First-principles data

HgMg<sub>3</sub>S<sub>2</sub>Te<sub>2</sub> (P3m1) / DFT-PBEsol / ΔE<sub>f</sub> -0.78 eV per atom
Na<sub>6</sub>SbPTe<sub>8</sub> (Amm2) / DFT-r2SCAN / ΔE<sub>f</sub> -0.64 eV per atom
SnSiO<sub>4</sub> (P2<sub>1</sub>) / DFT (LDA) (remark: doubtful: it includes the strain energy of another functional's geometry) / ΔE<sub>f</sub> -2.28 eV per atom
Al<sub>2</sub>GaBNAs<sub>3</sub> (Amm2) / SevenNet-0 (machine-learned potential) / ΔE<sub>f</sub> -0.29 eV per atom